rVV10 predicts that PdNi3GeSi3 (space group No. 146) (remark: doubtful: the average over energy may be far from the value at the Fermi level itself, and can even change the other way) has a density of states within about 0.4 eV of the Fermi level of 0.405 states/eV per atom. HISS predicts that Ir15SbSi20 (space group No. 8) has a density of states within about 0.4 eV of the Fermi level of 0.135 states/eV per atom. optB88-vdW predicts that B2 VRu (space group No. 221) has a density of states within about 0.4 eV of the Fermi level of 1.756 states/eV per atom. DFT-PBEsol gives YPd6Sb (space group No. 123) a density of states within about 0.4 eV of the Fermi level of 0.431 states/eV per atom. HSEsol predicts that LaInAl (space group No. 62) has a density of states within about 0.4 eV of the Fermi level of 0.558 states/eV per atom. DFT-PBEsol predicts that neutral interstitial F in Cs2IrFCl5 (space group No. 107) (36-atom cell) has a density of states within about 0.4 eV of the Fermi level of 0.585 states/eV per atom, a spin polarisation near the Fermi level of -29.75 %, a net spin moment of the cell of 2.993 μB and a largest spin moment on one atom of 0.538 μB. DFT (LDA) gives a neutral O-site vacancy (site 1 of 2) in Mo2VO6 (space group No. 136) (36-atom cell) a density of states within about 0.4 eV of the Fermi level of 0.544 states/eV per atom, a spin polarisation near the Fermi level of 32.02 %, a net spin moment of the cell of 4.872 μB and a largest spin moment on one atom of 1.102 μB. DFT-HSE06 gives a neutral Ti-site vacancy (site 1 of 2) in Nb2Ti3C5 (space group No. 166) (40-atom cell) (remark: doubtful: the cell's symmetry or starting geometry may have kept it from a lower structure) a density of states within about 0.4 eV of the Fermi level of 0.205 states/eV per atom.